Calculated properties

Calculations on C1 Mo1 Ti1 (space group R-3m) with rev-vdW-DF2 yield an enthalpy of formation of -0.47 eV/atom.
Calculations on Cs1 H1 S1 (space group P21/m) with G0W0+BSE yield an electron–hole binding energy of the lowest direct excitonic state of 0.806 eV, a lowest bright exciton energy of 4.817 eV and a n at 589 nm including e–h interaction of 1.746.
Calculations on Au3 K1 Na2 P1 Sb1 (space group R3m) (+0.8% biaxial strain in the (0001) plane) with r2SCAN yield a (0001) out-of-plane strain of -0.644 %.
Calculations on As1 Ba4 Br2 Cl3 (space group Imm2) with r2SCAN yield a frequency of the highest optical mode at Γ in the computed cell of 164.8 cm-1 and an energy relative to the composition-weighted average of Ba4AsBr5 and Ba4AsCl5 in their Immm forms of 8.108 meV atom⁻¹.
Calculations on Cu3 Mg2 Sc1 (space group P4/mmm) with MACE-MPA-0 (machine-learned potential) yield a bulk modulus B0 of 67 GPa.
Calculations on Au with SCAN yield an average DOS within approximately ±0.2 eV of the Fermi level of 0.275 states/eV per atom and a ⟨vF⟩ of 13.96 10⁵ m/s.
Calculations on Ni1 Pd1 Sn4 (space group P4/mmm) (at 4 GPa) with r2SCAN+rVV10 yield an atomic volume of 20.3 Å³ per atom.
Calculations on Si1 W1 Zr1 (space group P-62m) with HSE06 (remark: doubtful: it includes the strain energy of another functional's geometry) yield an enthalpy of formation of -0.56 eV/atom.